When CeCoC2 (space group Cc) is calculated with r2SCAN (remark: the magnetic order is undecided), the largest local moment is 0.68 μ_B, the saturation magnetisation μ_0M_s is 0.00 T, the absolute value of the spin polarization at E_F is 0.0 % and the energy by which FM order is favored over the best competing order is -2 meV per magnetic atom.
When SmMgCu (space group P-62m) is calculated with the free ion's multiplets, the free-ion μ_eff of the f ion at 300 K is 1.6 μ_B.
When AgVO3 (orthorhombic) is measured, the density is 5200 kg/m³, or 5.2 g/cm³. When beta-AgVO3 (space group Cm) is calculated with r2SCAN, the ρ is 5.51 g/cc, the formation energy with respect to competing phases is -11 meV/atom and the crystal binding energy relative to isolated atoms is 5.07 eV atom⁻¹.
When K3Na2Mn5O10 (space group C2/m) is calculated with r2SCAN+U+rVV10, the net spin moment is 0.00 μB per atom.